DFT results

According to LAK on r²SCAN geometries, a Ga atom (bonded to 4 O; 3.40 Å from the defect) at an O vacancy holding one H (charge -1; as H on metal; the missing O was bonded to 1 In, 1 Ga and 2 Zn; nearest metals Zn at 1.9 Å, Zn at 2.0 Å, Ga at 2.2 Å, In at 2.2 Å and Ga at 3.4 Å) in a-InGaZnO (In:Ga:Zn = 1:4:1) (remark: such values missed their lab check; a learned potential made the glass; metals trap two of the electrons, and in HSE06 such forms are almost never as stable as charge +1; includes a lasting rearrangement of the glass; the sign means little, as η is near 1) has a ⁷¹Ga NMR quadrupolar coupling parameter C_Q of -7.9 MHz.
At the LAK on r²SCAN geometries level, a Ga atom (bonded to 5 O; 3.19 Å from the defect) at an O vacancy with one H 2.4 Å away (charge -1; as H on metal; the missing O was bonded to 1 Ga and 2 Zn; the metals nearest to the vacant site are Ga at 1.4 Å, Zn at 1.6 Å, Zn at 1.7 Å, Ga at 3.3 Å and Ga at 3.4 Å) in amorphous Ga-Zn-O with Ga:Zn = 1:1 (remark: such values missed their lab check; a learned potential made the glass; metals trap two of the electrons) shows a ⁷¹Ga NMR quadrupolar coupling parameter C_Q of 19.3 MHz.
At the HSE06 on r²SCAN geometries level, a Ga atom (bonded to 4 O; 3.71 Å from the defect) at an O vacancy holding one H (charge -1; as H on metal; the missing O was bonded to 3 Ga; nearest metals Ga at 1.6 Å, Ga at 2.1 Å, Ga at 2.9 Å, In at 3.1 Å and In at 3.4 Å) in amorphous In-Ga-O with In:Ga = 1:2 (remark: such values missed their lab check; a learned potential made the glass; metals trap two of the electrons, and in HSE06 such forms are almost never as stable as charge +1; includes a lasting rearrangement of the glass) shows a ⁷¹Ga NMR quadrupolar coupling parameter C_Q of -15.6 MHz.
According to DFT-r2SCAN, a Ga atom (bonded to 4 O; 2.68 Å from the defect) at an O vacancy with two H 2.7 and 4.2 Å away (charge +2; as one H on metal and a hydroxyl; the missing O was bonded to 3 Ga; the metals nearest to the vacant site are Ga at 2.0 Å, Ga at 2.1 Å, Ga at 2.4 Å, Ga at 2.8 Å and Ga at 3.4 Å) in amorphous Ga-Zn oxide (Ga:Zn = 5:1) (remark: such values missed their lab check; a learned potential made the glass) has a ⁷¹Ga NMR quadrupolar coupling parameter C_Q of 16.0 MHz and a quadrupolar asymmetry of 0.74.
According to HSE06 on r²SCAN geometries, a Ga atom (with a share of the trapped electrons; neighbours O at 1.92, 1.97 and 2.11 Å; nearest metal Ga at 2.85 Å; 3.16 Å from the defect) at interstitial H (charge -1; as a hydroxyl; nearest metals Ga at 2.5 Å, Ga at 2.5 Å, Ga at 2.7 Å, Ga at 3.2 Å and Ga at 3.2 Å) in non-crystalline Ga2O3 (remark: such values missed their lab check; a learned potential made the glass; metals trap two of the electrons) has a ⁷¹Ga NMR quadrupolar coupling parameter C_Q of -33.8 MHz and a quadrupolar asymmetry of 0.60.
At the DFT-r2SCAN level, a Ga atom (bonded to 4 O at 1.81 to 1.88 Å) (the 3rd highest in coupling of 3 such) in a-InGaZnO (In:Ga:Zn = 1:3:2) (pristine, quenched model 6) (remark: such values missed their lab check; a learned potential made the glass) shows a ⁷¹Ga NMR quadrupolar coupling parameter C_Q of 11.3 MHz and a quadrupolar asymmetry of 0.14.
According to DFT-r2SCAN, a Ga atom (bonded to 4 O; 3.56 Å from the defect) at an O vacancy (charge +2; the missing O was bonded to 1 In, 1 Ga and 1 Zn; nearest metals Ga at 2.4 Å, In at 2.5 Å, Zn at 2.6 Å, Ga at 2.8 Å and Zn at 3.3 Å) in low-density a-InGaZnO4 model with ρ = 5.24 g·cm⁻³ (remark: such values missed their lab check; a learned potential made the glass) has a ⁷¹Ga NMR quadrupolar coupling parameter C_Q of 16.4 MHz and a quadrupolar asymmetry of 0.76.
At the HSE06 on r²SCAN geometries level, a Ga atom (bonded to 4 O at 1.79 to 1.87 Å) in amorphous In-Ga-O with In:Ga = 1:5 (pristine, quenched model 8) (remark: such values missed their lab check; a learned potential made the glass) shows a ⁷¹Ga NMR quadrupolar coupling parameter C_Q of -28.4 MHz.
According to DFT-r2SCAN, a Ga atom (bonded to 4 O at 1.81 to 1.92 Å) in amorphous Ga-Zn-O with Ga:Zn = 2:1 (pristine, quenched model 8) (remark: such values missed their lab check; a learned potential made the glass) has a ⁷¹Ga NMR quadrupolar coupling parameter C_Q of -23.3 MHz and a quadrupolar asymmetry of 0.55.
According to LAK on r²SCAN geometries, a Ga atom (bonded to 4 O; to 5 O without the defect; 3.06 Å from the defect) at interstitial H (charge -1; as a hydroxyl; nearest metals Ga at 2.3 Å, Zn at 2.5 Å, In at 2.6 Å, Ga at 3.1 Å and In at 3.1 Å) in a-InGaZnO (In:Ga:Zn = 2:3:1) (remark: such values missed their lab check; a learned potential made the glass; metals trap two of the electrons, and in HSE06 such forms are almost never as stable as charge +1; includes a lasting rearrangement of the glass; the sign means little, as η is near 1) has a ⁷¹Ga NMR quadrupolar coupling parameter C_Q of 9.3 MHz.
At the HSE06 on r²SCAN geometries level, a Ga atom (bonded to 5 O; 2.85 Å from the defect) at interstitial H (charge -1; as H on metal; nearest metals Ga at 1.7 Å, In at 2.2 Å, In at 2.8 Å, Ga at 2.9 Å and Ga at 3.1 Å) in amorphous In-Ga-O with In:Ga = 2:1 (remark: such values missed their lab check; a learned potential made the glass; the structure isn't a minimum in HSE06; usually not the lowest form at this charge) shows a ⁷¹Ga NMR quadrupolar coupling parameter C_Q of 21.4 MHz.
At the DFT-r2SCAN level, a Ga atom (bonded to 4 O; 3.26 Å from the defect) at an O vacancy holding one H (charge +1; as H on metal; the missing O was bonded to 2 In and 2 Zn; nearest metals Zn at 1.9 Å, Zn at 2.0 Å, In at 2.2 Å, In at 2.4 Å and Ga at 3.3 Å) in a-InGaZnO (In:Ga:Zn = 5:1:3) (remark: such values missed their lab check; a learned potential made the glass; the sign means little, as η is near 1) shows a ⁷¹Ga NMR quadrupolar coupling parameter C_Q of 21.4 MHz and a quadrupolar asymmetry of 0.90.